Computed values

When Cd2SnGeAs4 (space group I-4) is calculated with LDA (remark: doubtful: it includes the strain energy of another functional's geometry), the ΔHf is -0.05 eV per atom.

When MgZn5Te6 (space group P-31m) is calculated with OFR2, the ΔHf is -0.29 eV per atom.